DFT results

trigonal CuMn$_{2}$F$_{9}$ (P-3m1) | r²SCAN | elongation of the equilibrium crystal shape: 1.01 | flatness of the minimum-surface-energy crystal shape: 1 | area-averaged γ of the equilibrium crystal shape (ECS): 0.363 J m-2 | nanoparticle formation energy (size 5 nm): -2.448 eV atom⁻¹
hexagonal HoMgNi (P-62m), (0001) facet, nonmagnetic calculation | PBEsol | γ$_{surf}$: 1.20 J m-2